DFT results

According to r²SCAN+rVV10, a film of Ni(100) on GaP(100) (remark: this method failed a lab check: work of separation) has a work of separation W_sep of 3.73 J m-2.

At the r²SCAN+rVV10 level, Rh(111) deposited on HfO2(111) (baddeleyite type) (remark: this method failed a lab check: a work of adhesion's change between two substrates) shows a work of separation W_sep of 1.45 J m-2, a work of adhesion (capped at twice the metal surface energy) of 1.45 J m-2 and a contact angle of 117 °.